Simulation summary

compound, space group, case, method, remark, result
Rh(Me-amd)(CO)2* → Rh(CH3NC(CH3)NCH2)(CO)2* + H* on Rh(111) with 10.2 O nm⁻² preadsorbed, -, "1.57 nm² cell, Me-amd: N,N'-dimethylacetamidinate", harmonic transition-state theory on optB88-vdW//rev-vdW-DF2, "the same calculation in rev-vdW-DF2 missed its lab check on clean surfaces' barriers; any barrier to entering the layer is left out; may be too fast, as any rise to the separated fragments isn't counted", "log10 of the reaction probability per collision from the gas (300 °C, if the layer doesn't block it) 0.0"
short-circuited TiN(111)/Hf0.5Zr0.5O2(001)/TiN(111) capacitor with a polar Pca2_1 film and Ti-terminated electrodes, -, "8 cation planes thick, ordered alloy, rock-salt TiN strained to fit the film, abrupt single-domain model, polarization counted from cubic fluorite, with Hf in place of all the outermost cations at its top interface, polarized away from the top interface, planes counted from the interface that the polarization points away from", r2SCAN+rVV10, not checked against measurements; the film became distorted at an interface, out-of-plane polar cation-anion offset in cation plane 2 0.26 Å; out-of-plane polar cation-anion offset in cation plane 3 0.27 Å; out-of-plane polar cation-anion offset in cation plane 4 0.27 Å; out-of-plane polar cation-anion offset in cation plane 5 0.27 Å; out-of-plane polar cation-anion offset in cation plane 6 0.27 Å; out-of-plane polar cation-anion offset in cation plane 7 0.18 Å
zinc blende InP, -, "H_i–Si_In, charge +1, spin 1/2, about C3v symmetry, nucleus: P with 4 In at 2.55 to 2.56 Å, 8.67 Å from the atom with the most spin, mean of 3 alike", PBEsol on HSE06 geometries, this charge is never the stable one; the isotropic part lacks core polarization; in a test radical the isotropic part was over 25% off the all-electron value, isotropic ³¹P hyperfine coupling a 34.9 MHz; axial ³¹P hyperfine coupling b (A∥ = a + 2b) 5.28 MHz
polar orthorhombic (Pca21) ZrO2 with N on 3.12% of the anion sites and compensating vacancies on 1.56% of the O sites, -, "(001) film at 0% biaxial strain, Zr32O61N2 cell, uniform polarization reversal through the tetragonal structure", r²SCAN, not checked against measurements, "switching barrier 34.3 meV per formula unit; energy of the reversed state relative to the start, with the dopants left in place 11.4 meV per formula unit; spontaneous polarization (half the charge switched along c) 47.4 μC/cm²"
TiSi2, Cmcm, "dissolved Al, rich limits set by the pure elements or spontaneous vacancies, ignoring other compounds", RPBE on r2SCAN geometries, not checked against measurements, "equilibrium activation energy of diffusion as an interstitial, from its most stable site (Ti-rich) 5.79 eV; equilibrium activation energy of diffusion as an interstitial, from its most stable site (Si-rich) 5.10 eV"
the aqueous equilibrium [Co(C2H7NO)(H2O)4]³⁺ + C2H7NO ⇌ [Co(C2H7NO)2(H2O)2]³⁺ + 2 H2O, -, "ligand, in any protonation state: ethanolamine", ωB97M-V/SMD//B3LYP-D4 with 12 explicit outer waters, this method missed its lab check; the method's mean absolute error on like measurements is 2.5 log units, log10 of the binding constant at 25 °C 12.1; standard Gibbs energy of reaction at 25 °C -69.3 kJ/mol
SiH4 on NbSi2(10-12) with Si termination and an Cl precoverage of 9.1 per nm², -, in-plane cell area 1.53 nm², rev-vdW-DF2, this method missed its lab check on clean surfaces; the surface itself rearranges; an adsorbed state may be short-lived; the layer has a lower arrangement that the search missed; the search may have missed a lower arrangement of the layer; may include a further rebuilding of the surface; it binds differently on the clean surface, change in adsorption energy from the clean surface (positive if weaker) 0.59 eV
glassy GeSe, -, "one He atom, most favorable site in one cell, center to nearest glass atom 2.96 Å before insertion, shortest contact after insertion 3.08 Å for He–Se", PBE0-D3(BJ) on r2SCAN+rVV10 geometries, not checked against measurements; a learned potential made the glass, "solution energy (from the free gas, negative if bound) 0.05 eV"
CCCH2CH2C(O)O* → CCCH2CHC(O)O* + H* on Ir(100), -, -, harmonic transition-state theory on optB88-vdW//rev-vdW-DF2, the same calculation in rev-vdW-DF2 missed its lab check on barriers, "log10 of the forward rate constant in s⁻¹ (200 °C) 2.4; log10 of the forward rate constant in s⁻¹ (300 °C) 4.1; log10 of the forward rate constant in s⁻¹ (400 °C) 5.4; log10 of the backward rate constant in s⁻¹ (300 °C, per site at unit coverages) 4.6"
InSb (F-43m) at a substitutional O doping level of 9.0×10²⁰ cm⁻³ (Sb-site dopant fraction x = 6.25%), -, "non-SOC calculation, ordered array of charge-neutral dopants, undoped r2SCAN+rVV10 cell parameters", r²SCAN, not checked against measurements; its carriers are neither clearly free nor bound; the conduction band edge is ill-defined, shift on doping of the lowest level into which the conduction band edge splits -1.088 eV; spectral weight of the lowest level into which the conduction band edge splits 54 %; shift on doping of the second-lowest level into which the conduction band edge splits 1.126 eV; spectral weight of the second-lowest level into which the conduction band edge splits 40 %
adsorbate-free Cu(111), -, "Cl atom (bonded to Ta, and to Cu of the surface; one of 4 alike) of intact adsorbed TaCl5, areal coverage of 1.14 per square nanometer", PBEsol ΔSCF on r2SCAN+rVV10 geometries, not checked against measurements, "core-level Cl 2p3/2 binding-energy shift (relative to Cl bonded to Ta in gaseous TaCl5, a mean over 5 such atoms, after adding the adsorbate-free surface's work function) -2.28 eV"
reaction Sc(MeCp)3* → Sc(MeCp)2* + (MeCp)* on Al/Sc-terminated Al3Sc(111) precovered with 6.9 CH3 per nm², -, in-plane cell area 2.03 nm², r2SCAN+rVV10//rev-vdW-DF2, "the same calculation in rev-vdW-DF2 missed its lab check on clean surfaces' barriers; only an estimate, as no saddle converged; it binds differently on the clean surface; the clean surface's value is doubtful", "energy of the transition state less that on the clean surface, both relative to the gas 2.22 eV"